Calculated properties

At the rev-vdW-DF2//r2SCAN+rVV10 level, the reaction HfCl4 → HfCl3* + Cl* (opening one of the surface's Si-O bonds) on amorphous SiO2 with 4.1 Si-CH3 per nm² (1.45 nm² cell) (remark: r2SCAN+rVV10 missed its lab check on barriers; an unconfirmed saddle; may include the release of crowding strain; one patch of a glass that a learned potential made; the slab may have a lower form) shows an activation barrier (from the adsorbed state) of 1.77 eV and a transition-state energy (relative to the separated reactants) of 1.01 eV.
At the LAK on r2SCAN geometries level, a Ga atom (bonded to 5 O; 3.14 Å from the defect) at interstitial H (charge +1; as a hydroxyl; nearest metals Ga at 2.4 Å, Zn at 2.6 Å, Ga at 2.6 Å, In at 2.7 Å and In at 2.7 Å) in amorphous InGaZnO4 (cooled at 270 K/ps) (remark: such values missed their lab check; a learned potential made the glass) shows a quadrupole coupling C_Q of ⁷¹Ga of 16.6 MHz.